scalar-relativistic MP2 predicts that the isolated neutral Tc–Hg diatomic system (zero of energy at infinitely separated atoms, lowest electronic state obtained) (remark: not checked against measurements) has an interaction energy at a separation of 0.4 Å of 7829.6 eV, an interaction energy at a separation of 1 Å of 275.7 eV, an interaction energy at a separation of 1.1 Å of 175.8 eV, an interaction energy at a separation of 1.2 Å of 114.7 eV, an interaction energy at a separation of 1.3 Å of 76.16 eV and an interaction energy at a separation of 1.4 Å of 51.23 eV.

RPBE//r2SCAN+rVV10 predicts that the removal of one surface atom as HfF4(g) on hydroxylated monoclinic HfO2(-111) with 2.3 terminal and 2.3 bridging OH per nm², after adsorption of 4.6 HF per nm² (A = 1.31 nm² per surface cell) (remark: not checked against measurements; a rebuilt layer, which a real surface needn't reach; an upper bound) has an E_removal (easiest site found, any ligands from the surface) of 4.88 eV.

r2SCAN+rVV10 predicts that tetragonal (P42/nmc) HfO2 with C on 6.25% of the cation sites (stress-free, one quasi-random Hf30C2O64 cell) (remark: the tetragonal cell is distorted, and is tetragonal only on average) has an average QTAIM atomic charge of C of 2.36 e, an average QTAIM atomic charge of Hf of 2.74 e and an average QTAIM atomic charge of O of -1.36 e.

r2SCAN + transition-state theory with a kT/h prefactor gives regular Zn–O bond near the interface between amorphous InGaZnO4 and amorphous SiO2 on top of it (0.6 Å into the amorphous SiO2 from interface 1, total charge 0, reaction: Zn-O + H2O → Zn-OH + H-O) (remark: one path at one site in one model; the bonds that change differ from those named; not checked against measurements) a common logarithm of the forward rate coefficient in s⁻¹, with zero-point correction, at 125 °C of -11.4, a common logarithm of the forward rate coefficient in s⁻¹, with zero-point correction, at 400 °C of -1.3, a log10 k_−1 (k_−1 in s⁻¹, reverse step, ZPE-corrected) at 125 °C of 10.2 and a log10 k_−1 (k_−1 in s⁻¹, reverse step, ZPE-corrected) at 400 °C of 11.5.

r2SCAN+rVV10 gives a slab model of the orthorhombic Pca21 Hf0.5Zr0.5O2 (010) surface (free-standing, 6 cation layers) ([001] polar axis, layer-by-layer Hf/Zr ordering, biaxial strain ε = -1.5%, adsorbate-free) (remark: not checked against measurements) a σ_11 for bulk material strained to match the film (axis 1 along the 4.99 Å in-plane cell edge, tension positive) of -6.36 GPa, an in-plane stress σ orthogonal to the 4.99 Å cell vector (bulk reference at the same strain, + tensile, − compressive) of -6.54 GPa, an abs(σ_xy) of the bulk at equal strain (x ∥ 4.99 Å cell edge, xy = film plane) of 0.02 GPa, a tensile (+) or compressive (−) surface stress along the cell's 4.99 Å axis of -1.44 N/m, a surface stress component perpendicular to the 4.99 Å axis (positive in tension) of 1.72 N/m and an unsigned shear surface stress along the cell's 4.99 Å side of 0.10 N/m.

DD-r2SCAN predicts that the Bi-vacancy pair (Bi_Si–v_Si) in diamond cubic Si (space group Fd-3m, #227) (spin-polarized, total moment 1 μB at charge state 0 and 2 μB at charge state -1) (remark: the spin is unsure; may be a broken-symmetry spin state; such values missed their lab check) has a reorganization energy in charge state 0, from the optimized geometry of charge state -1 of 0.12 eV, a Huang–Rhys factor S for relaxation in charge state 0 from the geometry of charge state -1 of 7.3, an energy of the effective phonon mode at charge 0, 1D configuration coordinate for the 0/-1 transition of 16 meV, a reorganization energy in charge state -1, from the optimized geometry of charge state 0 of 0.10 eV, a Huang–Rhys factor S for relaxation in charge state -1 from the geometry of charge state 0 of 6.9 and an energy of the effective phonon mode at charge -1, 1D configuration coordinate for the 0/-1 transition of 14 meV.

r2SCAN meta-GGA gives substitutional Ga on the P site at a perfect screw dislocation in cubic InP (space group F-43m, #216) (Burgers vector 1/2⟨110⟩, line along ⟨110⟩, core structure: glide set, reconstructed with a double period, one defect per 16.7 Å of line) a d_NN(Ga), bulk, q = 0 of 2.62 angstrom, a Löwdin atomic charge on Ga in the bulk (q = 0) of -0.33 e, a Hirshfeld magnetic moment of Ga in the bulk in charge state 0 of 0.50 μB and a V_rel in bulk (charge state 0) of 8.8 Å³.

HSE06 hybrid DFT gives W at the Si position in sinoite (N2OSi2) (μ_i = μ_i(pure element) for every species) (remark: a hybrid suits this metal reservoir poorly; not checked against measurements) a formation energy for E_F in the middle of the band gap of 5.30 eV, an energetically most favorable charge state, Fermi level halfway between VBM and CBM of 0.00 e, an E_form at the VBM (q = +2) of 0.76 eV, an E_form at the VBM (q = +1) of 2.30 eV, an E_form at the VBM (q = 0) of 5.30 eV and an E_form at the VBM (q = -1) of 10.24 eV.

r2SCAN+rVV10 predicts that R-stacked bilayer WSe2 halfway between the AbA BcB and AbA CaC stackings (compressive normal stress of 2 GPa across the layers, letters run bottom to top, capital letters denote anions) (remark: not checked against measurements) has a generalised stacking-fault enthalpy measured from the AbA BcB registry of 26.31 meV per unit cell and a vertical separation between the closest atomic planes of neighboring layers of 3.155 angstrom.

HSE06 on r2SCAN+rVV10 geometries predicts that Ti-doped monoclinic ZrO2 (P21/c) with 25% of cation sites substituted (zero pressure, one Zr24Ti8O64 SQS) (remark: not checked against measurements) has a ΔE vs. Pca2_1 of -64.4 meV per formula unit.

scalar-relativistic PBE0 predicts that the isolated neutral Ne–Si diatomic system (lowest-lying state found, central collision (b = 0), energy in the centre-of-mass frame) (remark: not checked against measurements) has an apsis of the collision at 1 eV of 1.844 angstrom, an apsis of the collision at 3 eV of 1.536 angstrom, an apsis of the collision at 10 eV of 1.235 angstrom, an apsis of the collision at 30 eV of 1.001 angstrom, an apsis of the collision at 100 eV of 0.772 angstrom and an apsis of the collision at 300 eV of 0.557 angstrom.

detailed balance with unit sticking on optB88-vdW//rev-vdW-DF2 predicts that cyclo[CH(SiCl3)CHCHCHCH] adsorbed on Co/Si-terminated CoSi2(110) (remark: the same calculation in rev-vdW-DF2 missed its lab check on binding energies) has a log10 k_des (s⁻¹) at 200 °C of 3.6, a log10 k_des (s⁻¹) at 300 °C of 6.3 and a log10 k_des (s⁻¹) at 400 °C of 8.3.

PBEsol + a Boltzmann size-effect model predicts that tetragonal InRuSc2 (space group P4/mmm, #123) (single-crystalline, specularity parameter p = 0, average over crystal orientations) (remark: not checked against measurements; its bulk resistivity comes from a calculation that missed its lab check) has a square-wire resistivity at 295 K and 5 nm linewidth of 54.4 μΩ cm, a square-wire resistivity at 295 K and 10 nm linewidth of 34.1 μΩ cm, a square-wire resistivity at 295 K and 20 nm linewidth of 23.9 μΩ cm and a square-wire resistivity at 295 K and 50 nm linewidth of 18.0 μΩ cm.

r2SCAN+rVV10 predicts that the reaction MoOCl4 → MoCl4* + O* at a full inhibitor layer of butylphosphonic acid (bound by BuPO3H2 → PC4H10O3* + ½ H2; 5.9 per nm²) on Mo (110), bare (slab cell with a surface area of 1.54 nm²) (remark: not checked against measurements; its electronic state is in doubt; other bonds change too; the inhibitors move aside, over an unknown barrier; the top may be a constrained point on the way into the layer) has a ΔE_TS (vs. separated reactants) of 6.39 eV and a shift of the transition-state energy by the inhibitor, inhibited less uninhibited surface, each at its best site of 12.67 eV.

ωB97X-D3(BJ) gives the transition state of the gas-phase oxidative addition WCp2 + SiH4 → WH(SiH3)Cp2 (triplet pathway) an imaginary frequency magnitude of 111 cm⁻¹, a total Hirshfeld charge of the reactant 1 fragment of 0.18 e and a sum of atomic spin populations over the first reactant of 1.80.

r2SCAN meta-GGA gives a Ga atom (bonded to 4 O; 3.08 Å from the defect) (the lower in coupling of 2 such) at an O vacancy holding two H (charge 0; as two H on metals; the missing O was bonded to 2 In and 2 Ga; nearest metals Ga at 1.8 Å, In at 2.1 Å, Ga at 2.4 Å, In at 2.5 Å and In at 3.6 Å) in amorphous phase of InGaZnO4 (270 K/ps quench) (remark: such values missed their lab check; a learned potential made the glass) a ⁷¹Ga quadrupole coupling constant (C_Q) of 14.6 MHz and a quadrupole asymmetry parameter η of 0.53.